First-principles data

## CuBC₄N₄ (copper(I) tetracyanoborate) (P-43m, no. 215), ε_biax = +2.4% in the (111) plane
N12 results
V/N: 15.8 Å³ per atom